monoclinic V$_{2}$TaTiC$_{4}$ [P2/m, No. 10], superlattice, 1/1 stacking / DFT-PBE / mean interatomic distance between tantalum and its 6 nearest neighbouring atoms 2.184 Å / mean interatomic distance between titanium and its 6 nearest neighbouring atoms 2.167 Å
Sc2TaNbO8 [Cmmm], 2 + 2 superlattice / DFT-PBE / mean interatomic distance between tantalum and its 6 nearest neighbouring atoms 2.011 Å
orthorhombic Ta$_{3}$Nb$_{3}$As$_{2}$P$_{4}$ [Imm2, No. 44], superlattice, 1/1 stacking / DFT-PBE / mean interatomic distance between tantalum and its 6 nearest neighbouring atoms 2.573 Å
LaScTa2O8 [No. 8] / DFT-PBEsol / mean interatomic distance between tantalum and its 6 nearest neighbouring atoms 1.987 Å
orthorhombic TaWSiGe [Pmm2, No. 25], superlattice, 1/1 stacking / DFT-PBE / mean interatomic distance between tantalum and its 6 nearest neighbouring atoms 2.675 Å
monoclinic TaNbW$_{2}$C$_{2}$N$_{2}$ [Pm, No. 6], superlattice, 2/2 stacking / DFT-r2SCAN / mean interatomic distance between tantalum and its 6 nearest neighbouring atoms 2.215 Å / mean interatomic distance between niobium and its 6 nearest neighbouring atoms 2.235 Å